Calculated properties

Zr5Ni4Al (P4/m) | DFT-r2SCAN | volume-normalized absorption cross section of a small nanosphere in water (400–700 nm): 13 μm²/μm³ | volume-normalized absorption cross section of a small nanosphere in water (700–1350 nm): 3.9 μm²/μm³
Na4GaCr3O8 (R-3m) | r2SCAN+U | convex hull distance ΔE$_{hull}$: 6 meV per atom | density: 4.54 g cm⁻³